DFT results

1. α-cristobalite SiO2(101) surface with a single-silanol density of 4.9 nm⁻², reaction O-H* + CrCp2 → O-Cr(C5H5)* + CpH (first ligand exchange), 1.63 nm² cell: RPBE//r2SCAN+rVV10 (remark: r2SCAN+rVV10 missed its lab check on barriers; a spin crossing wasn't calculated) activation energy from the adsorbed state 1.19 eV, apparent activation energy (TS relative to the separated reactants) 1.41 eV, backward barrier from the adsorbed products 0.70 eV
2. otherwise H-covered Ge(001) with a (2×1) reconstruction, reaction GeH3CH3(g) → GeH2CH3* + H* (dissociative adsorption) at the two atoms of one dimer (bare Ge and bare Ge), 2.56 nm² cell: HSE06-D3(BJ)//r2SCAN+rVV10 with a ωB97M-V cluster correction (remark: r2SCAN+rVV10 missed its lab check on barriers) activation energy from the adsorbed state 0.81 eV, apparent activation energy (TS relative to the separated reactants) 0.20 eV, activation energy of the reverse reaction 2.20 eV, max(E_j − E_i) over all states i and later states j of the reaction path 0.81 eV
3. β-Si3N4(0001) (F: 6.0 nm⁻², NH: 6.0 nm⁻²), etch step (*N)SiF3 + COF2(g) → *N(COF) + SiF4(g) (COF2 breaking the last Si-N back bond; once the site has reacted with 2 HF), 1.50 nm² cell: HSE06-D3(BJ)//r2SCAN+rVV10 with a ωB97M-V cluster correction (remark: r2SCAN+rVV10 missed its lab check on barriers) activation energy from the adsorbed state 2.82 eV, E(TS) − E(separated reactants) 2.49 eV, backward barrier from the surface-bound products 3.57 eV, effective barrier (largest energy rise from an earlier to a later state along the pathway, including desorption) 2.82 eV
4. dimer-reconstructed Si(100)-(2×1) surface with each dimer atom capped by one Cl, etch step (*Ge)(*Si)(*SiCl)SiCl + Cl(g) → (*Ge)(*SiCl)SiCl2 + *Si• (Cl• breaking the Si-Si back bond; Ge in place of one of the site's Si neighbours), 1.18 nm² cell: r2SCAN+rVV10 (remark: this method missed its lab check on barriers; no saddle was found; semilocal DFT tends to lower or remove radicals' barriers; the barrier from the intact adsorbed state is unknown) activation energy from the initial state 0.00 eV
5. a-Al2O3 with 7.2 F atoms/nm², etch step HF(g) → F (on 1 Al) + H (on 1 O), with the surface's O-Al and O-Al parted (HF splitting its H-F bond, starting over Al and O), 1.11 nm² cell: RPBE//r2SCAN+rVV10 (remark: not checked against measurements; one patch of a glass that a learned potential made; the surface is metastable, as it has a lower form) activation energy from the adsorbed state 0.49 eV, E(TS) − E(separated reactants) -0.13 eV, reverse barrier height 1.14 eV